Computed values

We ran LAK on r2SCAN geometries on an O atom (bonded to 2 In and 1 Zn; 3.76 Å from the defect) at interstitial H (charge +1; as a hydroxyl; nearest metals In at 2.5 Å, Zn at 2.6 Å, In at 2.6 Å, Zn at 2.7 Å and Ga at 2.9 Å) in amorphous InGaZnO4 of low density (5.53 g/cm³) (remark: such values missed their lab check; a learned potential made the glass; includes a lasting rearrangement of the glass) and found that its quadrupole coupling C_Q of ¹⁷O is 4.59 MHz.